{"formula": "ZnO(0001) (wurtzite, hydroxylated, bridging OH 5.6/nm²)", "case": "band of the O-H stretch of OH bonded to three Zn (3 modes per cell) at the reacting site before the step O-H* + MoO2Cl2 → O-MoO2Cl* + HCl, simulation cell of 1.1 nm²", "xc": "PBEsol", "remark": "not checked against measurements; the slab has an unscreened polarization field", "infrared band strength per cell for out-of-plane polarisation [km/mol]": 4.8}
{"formula": "Zr–N bond cleavage in Zr(OH)₃-NHZr(OH)₃ (a cluster model of an oxidized zirconium nitride surface) by OH⁻ in aqueous solution", "case": "reactants plus 3 explicit H2O, etchant conc. 1 M, hydrolysis route", "xc": "LC-ωPBE-D3(BJ)/SMD//B3LYP-D4", "remark": "this method missed its lab check; rough, as its top isn't a saddle; the metal has fewer neighbors than in many solids, so may react far more easily than its film; the metal may hold too few waters; ωB97M-V's barriers on metals are below measured ones; forms with a further bridge, which can be much lower, were left out", "activation free energy at 25 °C (largest rise from the reactants or any earlier minimum) [kJ mol⁻¹]": 45.6, "log₁₀(k_TST/s⁻¹) per bond (25 °C, [etchant] = 1 M)": 4.8}
{"formula": "a-In-Zn-O (cation ratio In:Zn = 1:3)", "case": "O atom (bonded to 3 In and 1 Zn at 2.07 to 2.24 Å), defect-free, melt-quenched sample 1", "xc": "LAK on r2SCAN geometries", "remark": "such values missed their lab check; a learned potential made the glass", "¹⁷O quadrupolar coupling constant C_Q [MHz]": 4.05}
{"formula": "wz-GaN with O impurities on 12.5% of anion lattice sites, compensated by vacancies on 4.17% of cation lattice sites", "case": "single-domain configuration, supercell of Ga₄₆N₄₂O₆, σij = 0 for all components", "xc": "HSE06", "remark": "the same calculation in r2SCAN+rVV10 missed its lab check", "piezoelectric charge coefficient (d33) [pm/V]": 2.9, "piezoelectric charge coefficient (d31) [pm/V]": -1.5, "piezoelectric charge coefficient (d15) [pm/V]": -3.3, "effective piezoelectric coefficient d33,f of a clamped film along c [pm/V]": 2.15}
{"formula": "ZrO₂ in the monoclinic P21/c phase", "case": "coherent with the (111) plane of the polar phase at 0% biaxial strain, in its own most stable orientation", "xc": "r2SCAN+rVV10", "remark": "the monoclinic phase is strongly distorted", "average Born effective charge of Zr [e]": 5.35, "average Born effective charge of O [e]": -2.68}
{"formula": "Pca2₁ HfO₂ with 9.38% Zn on cation sites, compensated by vacancies on 4.69% of O sites", "case": "fully relaxed, single Hf₂₉Zn₃O₆₁ SQS", "xc": "r2SCAN+rVV10", "average clamped static dielectric constant": 21.9, "ε11^S (static, a = long axis)": 19.1, "ε22(0), electronic plus ionic, at fixed strain": 22.8, "static k value along the polar c axis at fixed strain": 23.7}
{"formula": "nitrogen incorporated in place of oxygen in an amorphous oxide of In, Ga and Zn in the atomic ratio 3:2:1", "case": "O site, originally CN = 4 with r(Ga–O) = 1.98, 2.11 Å and r(In–O) = 2.12, 2.19 Å", "xc": "HSE06", "remark": "a learned potential made the glass; not checked against measurements, and a related check on crystals missed; one site in one model", "E(-/+) - E_VBM [eV]": 1.33}
{"formula": "the aqueous equilibrium [Si(OH)4] + C2H4O3 ⇌ [Si(C2H2O3)(OH)2(H2O)] + H2O", "case": "ligand, in any protonation state: glycolate", "xc": "PBE0-D3(BJ)/SMD//B3LYP-D4 with no outer waters", "remark": "not checked against measurements, and ωB97M-V/SMD's mean absolute error on binding constants is 8.1 log units", "log K at 25 °C": -4.7}
{"formula": "SiCl₂(ads) on clean Cu(111)", "case": "coverage 1.14 × 10¹⁴ cm⁻², molecular state", "xc": "vdW-DF2", "remark": "at best metastable, as a reacted form is lower in r2SCAN+rVV10", "shortest Si(adsorbate)-Cu(surface) bond length [angstrom]": 2.36}
{"formula": "uncovered (111) face of CoSi₂ with a terminal silicon–cobalt–silicon trilayer", "case": "Si atom (bonded to 4 O, and to Co of the surface) of intact adsorbed Si(OEt)4, at a coverage of 0.91/nm²", "xc": "r2SCAN+rVV10", "length of the shortest silicon–oxygen bond [angstrom]": 1.67, "largest bonded Si–O distance [angstrom]": 1.87, "Si–Co(surf) bond length [angstrom]": 2.33, "height along the surface normal, measured from the adsorbate-free slab's topmost heavy atom [angstrom]": 1.7}
{"formula": "Ir(111) with a quarter monolayer of O adsorbed at fcc hollows in a (2×2) pattern", "case": "O atom (in C5MoO5; bonded to C; O-C 1.15 Å; one of 2 alike) of reacted Mo(CO)6 (split into C5MoO5 (on Ir and O) and CO (on Ir)), at a coverage of 0.98/nm²", "xc": "r2SCAN+rVV10", "remark": "other products may be lower", "height along the surface normal, measured from the adsorbate-free slab's topmost heavy atom [angstrom]": 2.0}
{"formula": "hydroxylated monoclinic HfO₂(-111) (2.3 terminal + 2.3 bridging OH nm⁻²) after adsorbing 4.6 HCl nm⁻²", "case": "cell area 1.31 nm²", "xc": "HSE06//r2SCAN+rVV10", "vacuum-referenced valence-band maximum (VBM) of the slab [eV]": -8.43, "conduction band edge position of the slab vs. vacuum [eV]": -2.96}